According to r2SCAN, cation-codoped polar orthorhombic ZrO2 containing Sr (3.12% of cation sites) and W (3.12% of cation sites) (cell and ions relaxed to zero stress, single Zr30SrWO64 SQS cell, single-domain state, 1 along the long axis, 3 along P measured from the fluorite phase) (remark: not checked against measurements) has a piezoelectric strain coefficient d33 of -2.5 pm/V, a piezoelectric strain coefficient d31 of -8.5 pm/V, a piezoelectric strain coefficient d32 of -2.6 pm/V, a piezoelectric strain coefficient d15 of -5.7 pm/V, a piezoelectric strain coefficient d24 of 9.2 pm/V and a film piezoelectric modulus d33,f under substrate clamping, along c of -5.28 pm/V.
At the CCSD(T)//ωB97X-D3(BJ) level, the electron-induced heterolytic cleavage MoF3Cl2 → MoF3Cl⁺ + Cl⁻ in the gas phase (remark: not checked against measurements; some of this molecule's thresholds have a large triples correction) shows an Eth (thermochemical, 0 K) of 8.24 eV.
At the r2SCAN+rVV10 with HSE06 band edges level, a substitutional Ti impurity at the Mo site (TiMo) in 2H-MoTe2 (remark: this method missed its lab check on levels) shows a zero-phonon transition energy for hole capture by the q = -2 defect of 0.73 eV, a dFC (hole capture, initial charge state -2) of 0.05 eV and a 300 K emission peak width (FWHM) for capture of a VBM hole by the -2 charge state of 0.12 eV.
At the PBEsol ΔSCF on r2SCAN+rVV10 geometries level, an Al atom (in C2H6AlCl; bonded to 2 C and Cl, and to 2 Si and 2 Ti of the surface) of reacted AlMe2Cl (inserted into a surface bond) on clean (001) face of TiSi2 in the C54 structure (θ = 0.64 nm⁻²) (remark: not checked against measurements; the thin slab distorts; the surface is metastable, as it has a lower form; other products may be lower) shows an Al 2p3/2 binding energy plus the adsorbate-free surface's work function, minus the 2p3/2 binding energy of Al bonded to 2 C and Cl in gaseous AlMe2Cl of -2.91 eV.
At the B3LYP-D4/C-PCM level, the second transition state in the aqueous cleavage of the Si-Cl bond of SiCl(OH)2-Cl by water (helped by HF) (3 further explicit waters, etchant at 1 mol/L, associative path; at this point: Si-Cl breaks and 3 H transfers) shows a r(Si–Cl_leaving) of 2.718 Å and an imaginary frequency magnitude of 160 cm⁻¹.
At the RPBE level, silicon at the coincidence-lattice interface of molybdenum (110) with the titanium-terminated (111) face of TiN (one impurity atom per 0.98 nm², near-coincidence match of 14:13 surface cells, in-plane rotation 0.8°, misfit accommodated by straining TiN 0.2% and -2.7%) (remark: not checked against measurements; an idealized interface, with no sites tried inside the TiN) shows an impurity segregation energy from substitutional solution in bulk molybdenum, energetically most favourable site (negative if bound) of -0.43 eV.
According to r2SCAN+rVV10, one Ru atom on free-standing monolayer 1T-PtS2 with one S vacancy in the upper face (where it lands from above, in a periodic sheet of 47 atoms) has a HOMO energy referenced to vacuum at the atom-bearing face of -5.75 eV and a LUMO energy referenced to vacuum at the atom-bearing face of -4.66 eV.
At the ωB97M(2)//PBE0-D3(BJ) level, the gas-phase reaction Se(OiPr)2 → SeH(OiPr) + Me2CO (remark: not checked against measurements) shows a reaction enthalpy ΔHr at T = 298 K of 11.4 kJ mol⁻¹.
According to HSE06, Cr on Mo's site beside O on S's site in free-standing monolayer 2H-MoS2 (remark: a hybrid suits the metal reservoir poorly; not checked against measurements) has a formation energy when neutral (from bcc Cr, O2 gas, bcc Mo and α-S) of 0.82 eV.
At the r2SCAN level, a substitutional Ni impurity at the Ga site (NiGa) in β-Ga2O3 (C2/m, no. 12) (most stable geometry for each charge state) (remark: not checked against measurements) shows a V_rel (q = 0) of -2.3 Å^3.
According to r2SCAN, P on Ga's site in wurtzite GaN (P63mc) (charge +2) has a P displacement from the ideal lattice site of 0.00 Å.
At the PBEsol level, the band of the antisymmetric N-H stretch of NH2 bonded to Ge (one mode per cell) at the reacting site after the step NH3(g) → NH2* + H* (at the two atoms of one dimer (bare Ge and bare Ge)) on Si (001) (2×1 phase, H-capped elsewhere) (cell area 2.4 nm²) (remark: not checked against measurements; the product may have lower forms) shows an IR intensity per cell with the field normal to the surface of 0.0 km/mol.
According to DD-PBE0 on HSE06 geometries, a substitutional Au impurity at the Ga site (AuGa) in ZnGaInO4 (P2/m, no. 10) (Ga and Zn ordered in rows, charge +1, spin 1/2, about Cs symmetry, nucleus: Ga with 5 O at 1.89 to 2.10 Å, 2.1 Å from the atom with the most spin) (remark: the isotropic part lacks core polarization) has a ⁶⁹Ga isotropic hyperfine coupling of -42.4 MHz and a Ga-69 dipolar hyperfine constant A_dip (A∥ = A_iso + 2A_dip) of -0.36 MHz.
At the rev-vdW-DF2 level, atomic H adsorbed on Al-terminated θ-CuAl2(001) precovered with 9.6 Cl per nm² (surface cell area 1.46 nm²) (remark: the surface itself rearranges; the layer has a lower arrangement that the search missed; may include a further rebuilding of the surface) shows a shortest H-Al distance (adsorbate H, surface Al) of 1.82 Å.
According to PBE0-D3(BJ)//ωB97X-D3(BJ), gas-phase negative ion formation via e⁻ + FeOBr → FeBr + O⁻ (remark: not checked against measurements; a ground state's spin is unsure) has an Eth (thermochemical, 0 K) of 3.10 eV.
According to HSE06, Ta3B4 (Immm, no. 71) (relaxed using the r2SCAN functional, a the shortest axis and c the longest) has an average Fermi velocity of 8.98 ×10⁵ m/s.